Computed values

When NbCoAl₂ intermetallic (space group I4̄m2) is calculated with PBEsol, the volume is 14.2 A^3/atom.
When FeSi-type MnSi (+1% (001) biaxial strain, out-of-plane dimension fixed) is calculated with PBE, the average nearest-neighbor distance is 2.299 angstrom, the shortest Mn–X distance (X in the first shell) is 2.299 angstrom and the distance from manganese to the furthest atom in its first coordination sphere is 2.802 angstrom.